Computed values

PBE+D3(BJ) run on monoclinic SnTiS4 (space group P2/m) finished: mean interlayer distance = 5.568 Å
PBE+D3(BJ) run on monoclinic In3Se2S (space group Cm) finished: mean interlayer distance = 8.203 Å